At the r2SCAN level, antimony replacing silicon in cobalt silicide (Co7Si) [Fm-3m] (1 out of 4) (remark: doubtful) shows a substitution energy E_sub of 1.77 eV.

According to r2SCAN, lanthanum replacing yttrium in perovskite yttrium scandate (1 out of 8) has a substitution energy E_sub of 0.36 eV.